Simulation summary

When WMn4Ni (space group P4/mmm) is calculated with r2SCAN, the r²SCAN magnetocrystalline anisotropy field is -59.1 T, the r²SCAN magnetic hardness parameter is 0.00, the upper limit of (BH)_max in r2SCAN is 0 kJ/m³ and the magnetic polarization (J = μ_0M) from r2SCAN is 0.39 T.